[DFT (PBEsol)] Ti3Bi in I4/mmm: magnetization M = 0.21 μB per atom
[evGW0 from r2SCAN] LaTaO4 in C2/c: smallest direct gap from eigenvalue self-consistent GW0 = 6.77 eV
[DFT (r2SCAN)] TlLu7Ge4O20 in Pc: atomic volume = 13.8 Å³/atom
[r2SCAN+rVV10] Li3Cd28VSe32 in P-43m: atomic volume = 27.7 Å³/atom
[DFT (r2SCAN)] CaLa2Y2W2O12(0 0 1) slab in C2/m: surface formation energy = 1.20 J m⁻²
[r2SCAN+D4] V6MoSe14(0001) slab in P6_3/m: E_vac − E_VBM = 5.68 eV
[DFT (r2SCAN)] Sr5Pt6Ga6 in Im-3m: atomic volume = 22.1 Å³/atom
[DFT (r2SCAN)] Zr5Al3C in P63/mcm, (10-10) surface: surface formation energy = 1.70 J m⁻²
[DFT (r2SCAN)] CuHfTe2 in P3m1: modulus of rigidity (G) = 20 GPa, E-modulus = 54 GPa
[r2SCAN+rVV10] BeGa2GeAs4 in I-4: modulus of rigidity (G) = 53 GPa, E-modulus = 129 GPa
[r2SCAN+rVV10] Mg3ZnIn8S16 in Pm: magnetization M = 0.00 μB per atom
[DFT (r2SCAN)] CaPt3 in Pm-3m: atomic volume = 16.8 Å³/atom
[DFT (r2SCAN)] CsLuSc2Zr2N6 in P-3m1: bulk modulus K = 159 GPa
[DFT (r2SCAN)] NiPtSi in P-62m: bulk modulus K = 229 GPa
[HSE06+D3] Rb2AsSe2 in C2/m: calculated energy band gap = 2.05 eV
[HSE06 with spin-orbit coupling] GaAl5Sb4As2 in P-4m2: ΔEg (smallest vertical gap minus band gap, HSE06 with SOC) = 0.00 eV, decrease in the HSE06 bandgap on including SOC = 0.22 eV